| Formula | Space group | Method | Bulk modulus [GPa] |
|---|---|---|---|
| CoIr2Cu3Al3 intermetallic | Fmm2, orthorhombic | PET-OMat-S (machine-learned potential) | 170 |
| Ta4AlB10 | P6/mmm | PET-MAD-S 1.6 (machine-learned potential) | 225 |
| TiAuCu2 intermetallic | Fm-3m, cubic | DFT-r2SCAN | 168 |
| La4B2O3N2 | Cm | SevenNet-l3i5 (machine-learned potential) | 126 |
| V2NbTa2C5 | I4/mmm | PET-OMat-S (machine-learned potential) | 294 |
| Li2MgS2Se2Si | C2, monoclinic | DFT-PBEsol | 42 |
| beryllium cadmium mercury telluride (BeCd2HgTe4) | I-42m, tetragonal | DFT-PBEsol | 46 |
| MgSc2In intermetallic | C2/m, monoclinic | DFT-PBEsol | 64 |
| Cd3Hg2STe4 | P1, triclinic | Stillinger-Weber (force field) | 45 |
| yttrium aluminum sulfide (Y3Al2S6) | C2/m, monoclinic | PET-MAD-S 1.6 (machine-learned potential) | 65 |
| Ga2SbS4 | I4/m | MACE-MPA-0 (machine-learned potential) | 15 |
| Fe2PtNi5 intermetallic | Pbam, orthorhombic | MACE-MPA-0 (machine-learned potential) | 214 |